PbSnSSe (R3m), under 1 GPa by r2SCAN meta-GGA (remark: doubtful: the cell may not be fully relaxed) => lattice constant c 41.31 Å, mean distance to the nearest neighbour 2.957 Å, shortest distance from Pb to its first shell of neighbours 2.962 Å, longest distance from Pb to its first shell of neighbours 3.047 Å